Simulation summary

Formula & Symmetry & Case & Method & Vacuum work function [eV] \\
\hline
V₄ZnGeC₂(112̄0) surface & P6̄m2, No. 187 & slab thickness = 4.4 Å & DFT-LDA & 4.01 \\